DFT results

Crystal	Symmetry	System	expt.	Functional	Computed band gap E<sub>g</sub> [eV]
Bi2 Ge2 Se5	R3m	-	-	HSEsol	0.22
Si2 Sn1	I-4m2	under biaxial strain of +1% in the (001) plane	-	GW (G0W0 from r²SCAN)	0.73
Sr2AsPS6	R3	-	-	DD-PBE0	3.43
S1 Se2 Te1 Zn4	Pmm2	-	-	HISS	2.48
Li1 Rb1 S1	P-6m2	-	-	DFT-PBEsol	2.34
CuAgB2S4	I-4	-	-	DFT-HSE06	2.96
Cd1 Cu2 S1 Se3 Si1	Cm	uniaxial strain ε = +0.8% along [100]	-	DFT-r2SCAN	0.88
Pb1 Se1 Sr4 Te4	Cm	-	-	DSH	2.56
Al1 As2 Ga1	Pmm2	constrained to the GaAlP<sub>2</sub> lattice	-	MGGAC	1.92
Hf1 Zr2	P-6m2	-	Hf1 Zr2 (phase not stated): band gap = 0 eV (a metal, no gap)	vdW-DF3-opt1	0.00
Cd2 Se3 Te1 Zn2	Pm	-	-	HLE16	1.81
L10 VPt	-	under biaxial strain of +1.5% in the (100) plane	-	PBEsol+DMFT	0.00
disodium selenide (Na<sub>2</sub>Se)	P-3m1	-	-	DFT (LDA)	0.95
Ga1 Ir1 Sr1 Ti1	F-43m	-	-	LC-ωPBE	5.21
Cd5Ag	P4/mmm	-	-	DFT (LDA)	0.00
Al6 As1 P3 Sb2	P3m1	-	-	DFT (LDA)	0.26
Li2 O4 P1 Tl1	I-42m	[100] axis strained by -1.5%, remaining dimensions unchanged	-	LDA+SOC	2.99
Ag2 Ge1 Hg1 Te4	I-42m	under biaxial strain of +1.5% in the (100) plane	-	DFT-PBEsol	0.00
Ba1 Sr1 Te4 Ti1	P2<sub>1</sub>/m	-	-	GW (G0W0 from r²SCAN)	2.35
Ag2InGaSe2Te2	C2	-	-	DFT-HSE06	1.14
wurtzite GaN	P63mc	-	band gap = 3.39 eV (bulk)	mTASK	2.81
Ag2 Ca1 Ge1 Si1	I4mm	-	-	DFT (LDA)	0.00
F2 Fe2 O1 Se2 Sr2	I4/mmm	P = 4 GPa	-	DFT-PBEsol	0.00
Al4 Co1 Pt2	R-3m	under biaxial strain of +1.2% in the (0001) plane	-	DFT-HSE06	0.00